First-principles data

According to scalar-relativistic ωB97M-V, an isolated neutral B–Al atom pair (lowest-energy electronic solution found, head-on encounter, energy as ECM) (remark: not checked against measurements) has a classical turning point at 1 eV of 1.540 Å, a classical turning point at 3 eV of 1.438 Å, a classical turning point at 10 eV of 1.231 Å, a classical turning point at 30 eV of 0.939 Å, a classical turning point at 100 eV of 0.640 Å and a classical turning point at 300 eV of 0.4399 Å.
At the scalar-relativistic LDA level, an isolated neutral C–Na atom pair (lowest-energy electronic solution found, head-on encounter, energy as ECM) (remark: not checked against measurements) shows a classical turning point at 1 eV of 1.525 Å, a classical turning point at 3 eV of 1.417 Å, a classical turning point at 10 eV of 1.149 Å, a classical turning point at 30 eV of 0.863 Å, a classical turning point at 100 eV of 0.616 Å and a classical turning point at 300 eV of 0.4331 Å.
At the scalar-relativistic CCSD(T) level, an isolated neutral Si–Zr atom pair (lowest-energy electronic solution found, head-on encounter, energy as ECM) (remark: not checked against measurements) shows a classical turning point at 1000 eV of 0.517 Å and a classical turning point at 3000 eV of 0.3431 Å.
According to scalar-relativistic LDA, an isolated neutral La–Pt atom pair (lowest-energy electronic solution found, head-on encounter, energy as ECM) (remark: not checked against measurements) has a classical turning point at 300 eV of 1.015 Å, a classical turning point at 1000 eV of 0.771 Å and a classical turning point at 3000 eV of 0.571 Å.
According to scalar-relativistic LDA, an isolated pair of neutral Ne atoms (lowest electronic state found, head-on collision, by centre-of-mass energy) (remark: the same calculation in r2SCAN missed its lab check on noble gases' repulsion below 80 eV) has a classical turning point at 1 eV of 1.738 Å, a classical turning point at 3 eV of 1.523 Å, a classical turning point at 10 eV of 1.275 Å, a classical turning point at 30 eV of 1.034 Å, a classical turning point at 100 eV of 0.684 Å and a classical turning point at 300 eV of 0.4807 Å.
According to scalar-relativistic Hartree-Fock, an isolated neutral Ar–Ca atom pair (lowest-energy electronic solution found, head-on encounter, energy as ECM) (remark: not checked against measurements) has a classical turning point at 1 eV of 2.522 Å, a classical turning point at 3 eV of 2.094 Å, a classical turning point at 10 eV of 1.720 Å, a classical turning point at 30 eV of 1.379 Å, a classical turning point at 100 eV of 0.995 Å and a classical turning point at 300 eV of 0.729 Å.
According to scalar-relativistic r²SCAN, an isolated neutral Be–N atom pair (lowest-energy electronic solution found, head-on encounter, energy as ECM) (remark: not checked against measurements) has a classical turning point at 1 eV of 1.126 Å, a classical turning point at 3 eV of 1.050 Å, a classical turning point at 10 eV of 0.913 Å, a classical turning point at 30 eV of 0.732 Å, a classical turning point at 100 eV of 0.4734 Å and a classical turning point at 300 eV of 0.3048 Å.
At the scalar-relativistic r²SCAN level, an isolated neutral In–Bi atom pair (lowest-energy electronic solution found, head-on encounter, energy as ECM) (remark: not checked against measurements; lacks spin-orbit coupling, which matters here) shows a classical turning point at 1 eV of 2.191 Å, a classical turning point at 3 eV of 2.046 Å, a classical turning point at 10 eV of 1.815 Å, a classical turning point at 30 eV of 1.568 Å and a classical turning point at 100 eV of 1.287 Å.
According to scalar-relativistic Hartree-Fock, an isolated neutral Ar–Rb atom pair (lowest-energy electronic solution found, head-on encounter, energy as ECM) (remark: not checked against measurements) has a classical turning point at 1 eV of 2.590 Å, a classical turning point at 3 eV of 2.241 Å, a classical turning point at 10 eV of 1.862 Å, a classical turning point at 30 eV of 1.500 Å, a classical turning point at 100 eV of 1.103 Å and a classical turning point at 300 eV of 0.809 Å.
At the scalar-relativistic MP2 level, an isolated neutral Fe–Ge atom pair (lowest-energy electronic solution found, head-on encounter, energy as ECM) (remark: not checked against measurements) shows a classical turning point at 1 eV of 1.806 Å, a classical turning point at 100 eV of 0.994 Å and a classical turning point at 300 eV of 0.772 Å.
At the scalar-relativistic r²SCAN level, the Zn + Zn system (two neutral atoms in free space) (lowest-energy electronic solution found, head-on encounter, energy as ECM) (remark: not checked against measurements) shows a classical turning point at 1000 eV of 0.554 Å and a classical turning point at 3000 eV of 0.3894 Å.
According to scalar-relativistic LDA, an isolated pair of neutral Si and Ru atoms (lowest electronic state found, head-on collision, by centre-of-mass energy) (remark: not checked against measurements) has a classical turning point at 1000 eV of 0.523 Å and a classical turning point at 3000 eV of 0.3543 Å.
According to scalar-relativistic LDA, an isolated neutral Mg–Pd atom pair (lowest-energy electronic solution found, head-on encounter, energy as ECM) (remark: not checked against measurements) has a classical turning point at 1 eV of 1.716 Å, a classical turning point at 3 eV of 1.622 Å, a classical turning point at 10 eV of 1.442 Å, a classical turning point at 30 eV of 1.230 Å, a classical turning point at 100 eV of 0.980 Å and a classical turning point at 300 eV of 0.737 Å.
At the scalar-relativistic ωB97M-V level, an isolated neutral Pd–Ir atom pair (lowest-energy electronic solution found, head-on encounter, energy as ECM) (remark: not checked against measurements; lacks spin-orbit coupling, which matters here) shows a classical turning point at 1 eV of 1.931 Å, a classical turning point at 3 eV of 1.836 Å, a classical turning point at 10 eV of 1.659 Å, a classical turning point at 30 eV of 1.448 Å and a classical turning point at 100 eV of 1.195 Å.
According to scalar-relativistic MP2, an isolated neutral Si–Cl atom pair (lowest-energy electronic solution found, head-on encounter, energy as ECM) (remark: not checked against measurements) has a classical turning point at 1 eV of 1.541 Å, a classical turning point at 3 eV of 1.487 Å, a classical turning point at 10 eV of 1.361 Å, a classical turning point at 30 eV of 1.179 Å, a classical turning point at 100 eV of 0.904 Å and a classical turning point at 300 eV of 0.636 Å.
According to scalar-relativistic PBE0, an isolated neutral Ge–Cd atom pair (lowest-energy electronic solution found, head-on encounter, energy as ECM) (remark: not checked against measurements) has a classical turning point at 1000 eV of 0.636 Å and a classical turning point at 3000 eV of 0.4585 Å.
According to scalar-relativistic CCSD(T), an isolated neutral Ru–Ir atom pair (lowest-energy electronic solution found, head-on encounter, energy as ECM) (remark: not checked against measurements; lacks spin-orbit coupling, which matters here) has a classical turning point at 1 eV of 1.755 Å, a classical turning point at 3 eV of 1.689 Å, a classical turning point at 10 eV of 1.558 Å, a classical turning point at 30 eV of 1.391 Å and a classical turning point at 100 eV of 1.172 Å.
According to scalar-relativistic CCSD(T), an isolated neutral N–Ge atom pair (lowest-energy electronic solution found, head-on encounter, energy as ECM) (remark: not checked against measurements) has a classical turning point at 1000 eV of 0.3838 Å and a classical turning point at 3000 eV of 0.2391 Å.
According to scalar-relativistic ωB97M-V, an isolated neutral C–Sb atom pair (lowest-energy electronic solution found, head-on encounter, energy as ECM) (remark: not checked against measurements) has a classical turning point at 1 eV of 1.498 Å, a classical turning point at 3 eV of 1.441 Å, a classical turning point at 10 eV of 1.313 Å, a classical turning point at 30 eV of 1.128 Å, a classical turning point at 100 eV of 0.868 Å and a classical turning point at 300 eV of 0.642 Å.
According to scalar-relativistic r²SCAN, an isolated neutral C–Hf atom pair (lowest-energy electronic solution found, head-on encounter, energy as ECM) (remark: not checked against measurements) has a classical turning point at 300 eV of 0.635 Å, a classical turning point at 1000 eV of 0.435 Å and a classical turning point at 3000 eV of 0.2888 Å.
At the scalar-relativistic ωB97M-V level, an isolated pair of neutral Mn and Rh atoms (lowest electronic state found, head-on collision, by centre-of-mass energy) (remark: not checked against measurements) shows a classical turning point at 1 eV of 1.755 Å, a classical turning point at 3 eV of 1.643 Å, a classical turning point at 10 eV of 1.458 Å, a classical turning point at 30 eV of 1.246 Å, a classical turning point at 100 eV of 1.014 Å and a classical turning point at 300 eV of 0.803 Å.
At the scalar-relativistic r²SCAN level, an isolated neutral Cr–Bi atom pair (lowest-energy electronic solution found, head-on encounter, energy as ECM) (remark: not checked against measurements; lacks spin-orbit coupling, which matters here) shows a classical turning point at 1 eV of 2.050 Å, a classical turning point at 3 eV of 1.929 Å, a classical turning point at 10 eV of 1.718 Å, a classical turning point at 30 eV of 1.467 Å and a classical turning point at 100 eV of 1.173 Å.
According to scalar-relativistic PBE0, an isolated pair of neutral Zn and Hf atoms (lowest electronic state found, head-on collision, by centre-of-mass energy) (remark: not checked against measurements; lacks spin-orbit coupling, which matters here) has a classical turning point at 1 eV of 2.168 Å, a classical turning point at 3 eV of 1.960 Å, a classical turning point at 10 eV of 1.659 Å, a classical turning point at 30 eV of 1.376 Å and a classical turning point at 100 eV of 1.097 Å.
At the scalar-relativistic LDA level, an isolated neutral He–Cr atom pair (lowest-energy electronic solution found, head-on encounter, energy as ECM) (remark: not checked against measurements) shows a classical turning point at 1000 eV of 0.2154 Å and a classical turning point at 3000 eV of 0.1132 Å.